Computed values

| Compound | Space group | Case | Theory | Surface energy of the lowest termination of (10−1) [J/m²] | Work function of the lowest termination of (10−1) [eV] |
|---|---|---|---|---|---|
| Al14Ca13 | C2/m | face: (1 0 -1) | r2SCAN | 0.67 | 2.86 |